Computed values

formula  symmetry  case  method  mean electron mass [electron masses]
Li8SrCaB4O12  P2/m  +4.5% shear strain between [001] and [010]  DFT-PBE  0.61
Ge4SSe2Te  Pm  +4.5% uniaxial strain along [001]  DFT-PBEsol  0.27